Simulation summary

AM05 run on HfNi2As2 (P-3m1), neutral As vacancy, 30-atom cell, from the pure elements (remark: doubtful: it includes the strain energy of another functional's geometry) finished: formation energy = 3.30 eV
MACE-MPA-0 (machine-learned potential) run on HfMnIr2 (Pmmm), neutral Hf-on-Ir antisite (site 2 of 2), 32-atom cell, from the pure elements finished: formation energy = 1.68 eV
PBEsol run on LaAuS2 (Pc), V_S^× (next to 2 Au), 32-atom cell, chemical potentials of the pure elements finished: formation energy = 2.13 eV
HSE06 run on Ca5In (P4/mmm), V_Ca^× (site 3 of 3), supercell of 24 atoms, under calcium-rich conditions (remark: doubtful: it includes the strain energy of another functional's geometry) finished: formation energy = 1.15 eV
PET-OMat-S (machine-learned potential) run on BaMo6Te8 (R-3), C_i^×, 30-atom cell, chemical potentials of the pure elements finished: formation energy = 2.65 eV
PBEsol run on AgAl (C2/m), V_Al^× (next to 4 Ag and 8 Al), supercell of 24 atoms, under silver-rich conditions finished: formation energy = 0.82 eV
PBEsol run on Ra2ScPtO6 (Fm-3m), V_O^×, 40-atom cell, chemical potentials of the pure elements finished: formation energy = 2.60 eV
PBEsol run on Y2Ni3ZnGa4 (P-4m2), V_Ni^× (5-fold site), 30-atom cell, chemical potentials of the pure elements finished: formation energy = 1.01 eV
PET-MAD-S 1.6 (machine-learned potential) run on Y6ScAlN8 (P2/m), Sc_i^×, 32-atom cell, chemical potentials of the pure elements finished: formation energy = 0.04 eV
r²SCAN run on VPt12Au3 (P4/mmm), Vac_Pt^× (site 5 of 5), 32-atom cell, chemical potentials of the pure elements finished: formation energy = 0.49 eV
r2SCAN+D3(BJ) run on SnPtS2Te2 (Pm), neutral Sn-on-S antisite (next to 1 Pt and 2 Sn), 24-atom cell, from the pure elements finished: formation energy = 1.13 eV
r²SCAN run on Zr6AuAg (I4/mmm), V_Au^×, 32-atom cell, chemical potentials of the pure elements finished: formation energy = 2.48 eV
PBEsol run on NbPd9Al2 (P4/mmm), neutral Pd vacancy (site 2 of 4), 48-atom cell, from the pure elements finished: formation energy = 1.82 eV
PBEsol run on NbWTi2C4 (R-3m), W_Nb^×, 32-atom cell, chemical potentials of the pure elements finished: formation energy = 1.09 eV
r²SCAN run on Sr3PtIn3Sn2 (P31m), neutral In vacancy, 27-atom cell, from the pure elements (remark: doubtful) finished: formation energy = 1.41 eV
r²SCAN run on Cs3RbS2 (P-4m2), V_Cs^× (site 3 of 3), 24-atom cell, chemical potentials of the pure elements finished: formation energy = 2.89 eV